{"formula": "NiSi", "sg": "Pnma, No. 62", "case": "P(i), another low site, P takes a site of Si and pushes that atom out, P next to 5 Ni and 2 Si, one Si atom moved from its own site to a site of Ni, host Ni displaced off the lattice sites, 0.29 Å from the nearest ideal Si site", "xc": "r2SCAN meta-GGA", "smallest ħω of the three localized P modes in a rigid host lattice [meV]": 35, "second-lowest of the three local vibrational mode energies of P (host atoms fixed) [meV]": 40, "vibrational quantum hν of P in a rigid host (stiffest of three modes) [meV]": 42}
{"formula": "wurtzite AlN", "sg": "P63mc, No. 186", "case": "Zr(Al)-v(N) pair, charge +1, spin 1/2, about Cs symmetry, nucleus: Zr with 4 N at 2.04 to 2.79 Å, part of the defect and with the most spin", "xc": "DD-PBE0 on HSE06 geometries", "spin-up minus spin-down electron count in the atom's Voronoi cell [electrons]": 0.455}
{"formula": "ferroelectric orthorhombic HfO2", "case": "La(Hf)-H(i) pair, in its lowest form at each charge", "xc": "DD-r2SCAN", "remark": "not checked against measurements", "lowest of the three principal elastic dipole components, charge -2, Fermi level pinned to the VBM (positive = lattice dilation) [eV]": 17.0, "intermediate principal value of the elastic dipole tensor (positive = expansive) for charge state -2, Fermi level at the VBM [eV]": 20.5, "elastic dipole tensor, max. principal value (q = -2, EF at VBM, > 0 for expansion) [eV]": 35.2}
{"formula": "RuSi", "sg": "Pm-3m, No. 221", "case": "Pt(Ru), rich limits set by the pure elements or spontaneous vacancies, ignoring other compounds", "xc": "PBEsol on r2SCAN geometries", "remark": "not checked against measurements; may not be converged with the cell's size", "solution energy of Pt under Ru-rich conditions, relative to bulk Pt [eV]": 0.74, "solution energy of Pt under Si-rich conditions, relative to bulk Pt [eV]": -0.18}
{"formula": "pre-reactive complex for gas-phase ligand exchange between WH(O)Cl3 and AlH3 to form WH2(O)Cl2 and AlH2Cl", "case": "singlet", "xc": "PBE0-D3(BJ)//ωB97X-D3(BJ)", "remark": "not checked against measurements", "H_rel (298 K, separated reactants as zero) [kJ mol⁻¹]": -114.1}
{"formula": "NH3* → NH2* + H* on Cp-precovered Ir(211) (1.6 Cp/nm²)", "case": "1.82 nm² cell", "xc": "RPBE//rev-vdW-DF2", "remark": "not checked against measurements", "surface reaction energy ΔE, each adsorbate in its own cell [eV]": -0.60}
{"formula": "α-GaN", "case": "Co(Ga), charge +1, spin 5/2, about C3v symmetry, nucleus: Ga with 4 N at 1.93 to 1.99 Å, 3.19 Å from the atom with the most spin, mean of 3 alike", "xc": "PBEsol on HSE06 geometries", "remark": "the isotropic part lacks core polarization", "A_iso(⁶⁹Ga) [MHz]": -1.53, "⁶⁹Ga anisotropic hyperfine parameter b (A∥ = a + 2b) [MHz]": 2.05}
{"formula": "SiO2(101) (α-cristobalite, 4.9 single silanols/nm²)", "case": "band of the O-H stretch of hydrogen-bonded OH bonded to Si (one mode per cell) at the reacting site after the step O-SiMe3* + WF6 → O-WF5* + SiMe3F (earlier: SiMe3(NMe2) binds at O-H and loses NMe2 as HNMe2), 1.6 nm² cell", "xc": "rev-vdW-DF2", "remark": "not checked against measurements; the product may have lower forms", "surface-normal component of the infrared intensity per cell [km/mol]": 44}
{"formula": "SiH3N(CH3)2* → N(CH3)2* + SiH3* step on Si-terminated C54 TiSi2(111) at an F pre-coverage of 13.2 nm⁻²", "case": "1.36 nm² cell", "xc": "r2SCAN+rVV10//rev-vdW-DF2", "remark": "the same calculation in rev-vdW-DF2 missed its lab check on clean surfaces' barriers; the surface itself rearranges; the layer rearranges into a lower form than its reference; it may split as it lands; the layer has a lower arrangement that the search missed; the barrier may be too high, as the path starts above the reactants' lowest state; counts from the reactant's rearranged layer; the top may be too high, as its layer is in a higher form than the reactant's; the search may have missed a lower arrangement of the layer; may include a further rebuilding of the surface; the layer is metastable", "barrier height from the adsorbed reactant to the transition state [eV]": 1.83}
{"formula": "reaction 5 MoH2Cp2(g) + 6 SiH3Cl(g) → Mo5Si3(s) + 10 CpH(g) + 3 SiCl2(g) + 9 H2(g)", "xc": "optB88-vdW//rev-vdW-DF2", "remark": "this method missed its lab check, putting depositions too far uphill", "electronic contribution to the reaction energy [eV]": 1.80, "ΔG at 200 °C with each gas at 1 bar [eV]": -5.83, "ΔG at 300 °C with each gas at 1 bar [eV]": -7.40, "ΔG at 400 °C with each gas at 1 bar [eV]": -8.95}
{"formula": "Ir at the Cu Σ3 (111)[1-10] symmetric tilt GB (fcc)", "case": "substituting for Cu on the boundary plane, one solute atom per 0.66 nm²", "xc": "r2SCAN meta-GGA", "remark": "this method missed its lab check", "impurity segregation energy with respect to the substitutional position in bulk Cu (negative = attractive) [eV]": 0.04}
{"formula": "free-standing (110) film of 10 cation layers cut from zinc blende (F-43m) ZnO", "case": "indexed on a 4.5 × 4.5 × 4.5 Å cell, 2×2 cell, with 3 H2O taken up on each face per 58 Å² cell", "xc": "r2SCAN on r2SCAN+rVV10 geometries", "remark": "the same calculation in r2SCAN+rVV10 missed its lab check", "specific surface energy (mean of both faces, relative to the crystal and free H2O at 0 K) [J/m^2]": 0.08, "ΔE_ads per H2O vs. the bare slab (exothermic if negative) [eV]": -1.306}
{"formula": "diamond cubic Si", "sg": "Fd-3m", "case": "As on Si's site next to Se on Si's site, in its lowest form at each charge", "xc": "DD-r2SCAN", "(+/0) thermodynamic transition level above the valence band edge [eV]": 0.90, "pressure coefficient of ε(+1/0) − EV [meV/GPa]": -7, "linear pressure coefficient of E_CBM − ε(+1/0) [meV/GPa]": -10}
{"formula": "amorphous SiOC (9 at.% C, no H, modeled as Si42C10O64)", "case": "reaction Si-C + H2S → Si-SH + H-C of one molecule with one Si-C bond, at one 1.89 Å bond picked as typical, with the attacked Si bonded to 2 O and 2 C, and the leaving C to 4 Si at angles of 82°, 112° and 120° to the bond", "xc": "transition-state theory on r2SCAN+rVV10", "remark": "not checked against measurements; the glass is a bond-switching model; no tunnelling or back reaction", "log10 prefactor (s⁻¹, incl. ZPE term, 25 °C)": 11.4, "log₁₀ k (k in s⁻¹, from the reactant complex, 400 °C)": -16.9, "log₁₀ k_eff (effective rate per bond in s⁻¹, equilibrium with 1 bar gas, 400 °C)": -20.0, "log10 prefactor (s⁻¹, incl. ZPE term, 400 °C)": 10.7, "log₁₀ k (k in s⁻¹, from the reactant complex, 900 °C)": -5.3, "log₁₀ k_eff (effective rate per bond in s⁻¹, equilibrium with 1 bar gas, 900 °C)": -9.2}
{"formula": "amorphous In-Ga-Zn oxide (In:Ga:Zn = 2:1:3)", "case": "O atom (bonded to 2 In, 1 Ga and 1 Zn; 2.75 Å from the defect) at an O vacancy holding one H (charge -1; as H on metal; the missing O was bonded to 2 In and 1 Ga; nearest metals Ga at 2.0 Å, In at 2.4 Å, In at 2.4 Å, Zn at 3.1 Å and Ga at 3.1 Å)", "xc": "r2SCAN meta-GGA", "remark": "not checked against measurements; a learned potential made the glass; it may ionize in a larger cell; metals trap two of the electrons, and in HSE06 such forms are almost never as stable as charge +1; includes a lasting rearrangement of the glass; without the cell's charged background, about 0.2 eV higher per unit of positive charge; with the core hole its sign may differ", "initial-state oxygen 1s core-electron binding energy minus its mean value in the film without defects [eV]": -0.35, "initial-state O 1s core-level binding energy shift relative to the same atom in the defect-free structure [eV]": 0.15}
{"formula": "reaction SiH2Cl2* → SiHCl2* + H* on Si-terminated IrSi(011) (axes b < a < c) precovered with 2.5 CH2CHCH2 per nm²", "case": "1.57 nm² cell", "xc": "RPBE//rev-vdW-DF2", "remark": "the reactant is unbound in this method, so this means little", "barrier height from the adsorbed reactant to the transition state [eV]": 1.38}
{"formula": "Al_2 cluster on a 1T-SnS2 monolayer", "case": "lowest form found, unreacted with the surface", "xc": "rev-vdW-DF2", "remark": "the same calculation in r2SCAN+rVV10 missed its lab check; the intact adatom is only metastable; rests on an intact structure that is metastable against reacting with the surface", "cluster binding energy per atom vs. separated adatoms on the surface (positive = bound) [eV]": -0.01, "adatom detachment energy (one atom, final state an isolated adatom) [eV]": -0.02}
{"formula": "H-covered ZrN(100) at a coverage of 1.2 H atoms/nm², starting from the clean surface", "case": "reaction 1/2 H2(g) → H(surface), 0.84 nm² cell", "xc": "rev-vdW-DF2//r2SCAN+rVV10", "remark": "not checked against measurements", "coverage-averaged reaction energy, 0 → this coverage [eV]": -0.09}
{"formula": "a single Ge adatom on diamond(111), with one H on each top C atom", "xc": "DFT (PBEsol)", "remark": "the same calculation in r2SCAN+rVV10 missed its lab check on barriers", "adatom migration barrier for hopping in the most favorable direction [eV]": 0.045}
{"formula": "amorphous gallium zinc oxide with an atomic Ga:Zn ratio of 1:5", "case": "Zn atom (bonded to 4 O; 3.14 Å from the defect) at an O vacancy with one H 2.5 Å away (charge -1; as H on metal; the missing O was bonded to 1 Ga and 3 Zn; the metals nearest to the vacant site are Ga at 1.6 Å, Zn at 1.6 Å, Zn at 1.7 Å, Zn at 2.5 Å and Ga at 3.2 Å)", "xc": "HSE06 on r2SCAN geometries", "remark": "such values missed their lab check; a learned potential made the glass; metals trap two of the electrons, and in HSE06 such forms are almost never as stable as charge +1", "⁶⁷Zn quadrupolar coupling constant C_Q [MHz]": 15.5}
{"formula": "gas-phase dissociation Ga(NMe2)3⁺ → Ga(NMe2)2 + NMe2⁺ (rearranged)", "xc": "ωB97M-V//ωB97X-D3(BJ)", "remark": "not checked against measurements", "D(0 K) [eV]": 1.60}
{"formula": "Ru(CH3)F4* fragmentation step giving RuF4* + CH3* on a RuAl(110) slab with an Al/Ru mixed termination", "xc": "r2SCAN+rVV10//rev-vdW-DF2", "remark": "this method puts whole depositions too far uphill; the energy of spin polarization is rev-vdW-DF2's; the slab's lower magnetic state isn't used", "surface reaction energy ΔE, each adsorbate in its own cell [eV]": -0.46}
{"formula": "bare Al(111)", "case": "band of the skeletal bend at C bonded to O and Ru (mixed with the skeletal bend at Ru bonded to three Al and six C; the 3rd highest in wavenumber of 3 such; one mode per cell) at the reacting site after the step Ru(dmbd)(CO)3 → Ru(dmbd)(CO)2* + CO* (dmbd = 2,3-dimethylbutadiene), 1.1 nm² cell", "xc": "rev-vdW-DF2", "remark": "not checked against measurements; the product may have lower forms", "surface-normal component of the infrared intensity per cell [km/mol]": 0.0}
{"formula": "reaction Rh(EtCp)(CO)2(g) + 0.1786 CH3CH2OH(g) → Rh(s) + 5/7 cyclo[C(CHCH3)CHCHCHCH](g) + 2.179 CH2CO(g)", "xc": "ωB97M(2) with measured sublimation enthalpies", "remark": "the same calculation in ωB97M-V missed its lab check", "enthalpy change of the reaction at 298 K [eV]": 3.24}